DFT results

formula & symmetry & case & functional & density of states within about 0.4 eV of the Fermi energy [states/eV per atom] \\
\hline
Hf$_{3}$AlN & Cmcm & fluorine on the nitrogen site, 1 in 6 & GAM & 0.509 \\